DFT results

Q: What does rev-vdW-DF2 give for a single Cl-for-Se substitution in a freestanding 2H-WSe₂ monolayer strained in plane to ε_xx = ε_yy = −2% (remark: a lower bound, as the guest's own compounds aren't counted; not checked against measurements)?
A: The neutral dopant formation energy in W-rich conditions with Cl₂(g) as the Cl reference is 0.25 eV and the neutral dopant formation energy in Se-rich conditions with Cl₂(g) as the Cl reference is 0.97 eV.

Task: estimate the r2SCAN+rVV10 result for Pb-for-Sn substitution in a freestanding 1T-phase SnSe₂ monolayer (remark: a lower bound, as the guest's own compounds aren't counted; not checked against measurements).
Answer: neutral defect formation energy (Sn-rich, Pb from fcc Pb) 1.08 eV and neutral defect formation energy (Se-rich, Pb from fcc Pb) -0.03 eV

Q: What does HSE06 hybrid DFT give for Nb on W's site beside P on S's site in free-standing monolayer 2H-WS₂ (remark: not checked against measurements)?
A: The formation energy when neutral (from bcc Nb, black P, bcc W and α-S) is 1.63 eV.

Task: estimate the HSE06 hybrid DFT result for O on B's site beside O on N's site in free-standing monolayer h-BN (remark: the same atoms are lower as another defect; depends on the cell's size; a lower bound, as the guest's own compounds aren't counted; not checked against measurements).
Answer: neutral dopant formation energy in B-rich conditions with O₂(g) as the O reference 0.74 eV and neutral dopant formation energy in N-rich conditions with O₂(g) as the O reference 0.74 eV

Q: What does r2SCAN+rVV10 give for a single-atom F adsorbate on the S face of unsupported Janus 2H WSSe monolayer (remark: not checked against measurements)?
A: The uncharged-defect formation energy (μ from F₂ gas) is -0.51 eV.

Q: What does HSE06 hybrid DFT give for a single Ga atom adsorbed on a suspended 2H-MoTe₂ monolayer (remark: not checked against measurements)?
A: The formation energy in the neutral charge state (μ_Ga from bulk Ga) is 1.43 eV.

Q: What does HSE06 hybrid DFT give for free-standing 2H-MoS₂ monolayer with Sc at the S site (remark: not checked against measurements)?
A: The E_f(q=0) relative to hcp Sc and α-S is 1.63 eV.

Q: What does r2SCAN+rVV10 give for C on an outer site of N in free-standing monolayer MoSi2N4 (remark: depends on the cell's size; not checked against measurements)?
A: The formation energy when neutral (from graphite and N2 gas) is 3.58 eV.

Task: estimate the r2SCAN+rVV10 result for substitutional NO at the Se site in a freestanding InSe monolayer (remark: not checked against measurements).
Answer: formation energy when neutral (from N2 gas, O2 gas and solid Se) 1.00 eV

Task: estimate the rev-vdW-DF2 result for As_Se in free-standing monolayer GaSe (remark: not checked against measurements).
Answer: E_form of the neutral defect relative to elemental solid As and solid Se 1.68 eV

Q: What does HSE06 hybrid DFT give for a single Fe atom adsorbed on a suspended 2H-MoSe₂ monolayer (remark: a hybrid suits the metal reservoir poorly; not checked against measurements)?
A: The neutral defect formation energy referenced to bcc Fe is 2.72 eV.

Q: What does rev-vdW-DF2 give for Si-for-S substitution in a freestanding 1T-phase ZrS₂ monolayer (remark: depends on the cell's size; a carrier spreads over the cell; a lower bound, as the guest's own compounds aren't counted; not checked against measurements)?
A: The formation energy of the neutral defect under Zr-rich conditions, with μ_Si referenced to diamond-structure Si is 1.64 eV and the formation energy of the neutral defect under S-rich conditions, with μ_Si referenced to diamond-structure Si is 3.99 eV.

Task: estimate the rev-vdW-DF2 result for an B atom at an interstitial site inside a suspended 1T-HfS₂ monolayer (remark: depends on the cell's size; a carrier spreads over the cell; not checked against measurements).
Answer: E_f^0 referenced to α-boron 2.81 eV

Q: What does HSE06 hybrid DFT give for vanadium on W's site in free-standing monolayer WSi2N4 (remark: a hybrid suits the metal reservoir poorly; not checked against measurements)?
A: The E_form (neutral) relative to body-centered cubic V and W is -0.16 eV.